Computed values

| Compound | Case | Functional | Remark | E_des(etch product) [eV] |
|---|---|---|---|---|
| amorphous Al2O3 with 7.2 F per nm² | reaction AlH2* + F* → Al vacancy + AlH2F(g) at a top Al atom (originally bonded to 2 O and 2 F), 1.11 nm² cell | rev-vdW-DF2//r²SCAN+rVV10 | not checked against measurements; a state may be metastable; one patch of a glass that a learned potential made; the surface is metastable, as it has a lower form | 2.31 |